First-principles data

* BiTe [P-3m1], +2.4% biaxial strain in the (0001) plane: PET-OMAD-S+D3(BJ) (machine-learned potential) energy relative to the unstrained structure 4.082 meV atom⁻¹, mean biaxial stress (tension positive) 0.766 GPa